We ran EAM (force field) on Au4Cu3 (No. 139) (remark: doubtful: it relaxed to a cell whose proportions differ from the given one's by over 8%; without LO-TO splitting) and found that its maximum zone-center phonon frequency (no LO-TO splitting) is 239 cm-1.
We ran DFT (PBEsol) on the (010) surface of TlAuI6 (No. 12) (11.2 Å slab) and found that its EA is 4.88 eV.